Simulation summary

Compound, Space group, System, observed, Functional, Result
orthorhombic CsPbBr3, Pnma, on the r2SCAN+rVV10 structure, -, "G0W0@r2SCAN, plus r2SCAN's shift by spin-orbit coupling", theoretical VBM–CBM gap 2.56 eV
antifluorite Rb2O, Fm-3m, -, formation enthalpy -330.8 kJ/mol (298 K), PBE0, formation energy from the elements -0.88 eV atom⁻¹